{"formula": "tellurium trioxide (TeO₃)", "sg": "R3̄c", "case": "Mn_{Te} defect, x_Mn = 25%", "xc": "DFT-PBEsol", "total spin moment ms of the cell [μB]": 1, "maximum site-projected spin moment [μB]": 1.186}
{"formula": "double perovskite strontium aluminum tantalate", "case": "Fe_{Ta} defect, 1 out of 4", "xc": "r2SCAN+rVV10", "total spin moment ms of the cell [μB]": 3, "maximum site-projected spin moment [μB]": 2.464}
{"formula": "CuSr₂O₂At", "sg": "R3̄m", "case": "Ni_{Cu} defect, 1 out of 4", "xc": "DFT-PBEsol", "total spin moment ms of the cell [μB]": 1, "maximum site-projected spin moment [μB]": 0.790}
{"formula": "MoWS₂Se₂", "sg": "Pmn2₁", "case": "Sc_{W} defect, 1 out of 4", "xc": "DFT-r2SCAN", "remark": "doubtful: the moment doesn't fit the electron count, so bands are partly filled on this k-mesh", "total spin moment ms of the cell [μB]": 2.068, "maximum site-projected spin moment [μB]": 0.338}
{"formula": "hafnium trisulfide (HfS₃)", "sg": "P2₁/m", "case": "Bi_{S} defect (site 3 of 3), 1 out of 24", "xc": "r2SCAN+D3(BJ)-ATM", "total spin moment ms of the cell [μB]": 1, "maximum site-projected spin moment [μB]": 0.287}
{"formula": "manganese(II) oxide (MnO)", "sg": "R3̄m", "case": "Bi_{Mn} defect, (0001)-oriented, in-plane biaxial strain of -3.6%, 1 of 14 sites doped", "xc": "DFT-PBEsol", "remark": "doubtful: the moment doesn't fit the electron count, so bands are partly filled on this k-mesh", "total spin moment ms of the cell [μB]": 4.47, "maximum site-projected spin moment [μB]": 4.196}
{"formula": "FeSi-type RuSi", "sg": "P213", "case": "Te substituting for Ru, 1 in 16", "xc": "AM05", "remark": "doubtful", "total spin moment ms of the cell [μB]": 0.042, "maximum site-projected spin moment [μB]": 0.004}
{"formula": "iron trigallide (FeGa₃)", "sg": "P4₂/mnm", "case": "Te_{Ga} defect (3-fold site), 1 out of 24", "xc": "DFT (LDA)", "remark": "doubtful: the moment doesn't fit the electron count, so bands are partly filled on this k-mesh", "total spin moment ms of the cell [μB]": 0.878, "maximum site-projected spin moment [μB]": 0.309}